Calculated properties

Within r2SCAN meta-GGA, Cd substituting for Ca in Ca3InO (Pm-3m) (1 in 21) is found to have a DOS within ~0.4 eV of E_F of 0.422 states/eV per atom.
Within DFT-LDA, the point defect Cd_Ag (3-fold site) in silver lead oxide Ag₅Pb₂O₆ (P3̄1m) (1-in-10 replacement) is found to have a DOS within ~0.4 eV of E_F of 0.156 states/eV per atom.